Simulation summary

[r²SCAN+U+rVV10 shifted to the HSE06 gap] Na2BaMnCl8 (P2/m): refractive index at 589 nm for light polarized nearly perpendicular to the ab plane = 2.28, n (E ∥ b, λ = 589 nm) = 2.39, refractive index at 589 nm in a direction 5° from the a axis = 2.48
[r²SCAN+rVV10] AgAlBr2Cl2 (P1): electron density-of-states effective mass = 0.40 m₀, CB effective density of states at 300 K = 6.4e+18 cm^-3, CB1–CB2 separation = 1.83 eV, hole effective mass = 4.5 m₀, hole density-of-states effective mass = 5.2 m₀, effective DOS N_v (T = 300 K) = 3e+20 cm^-3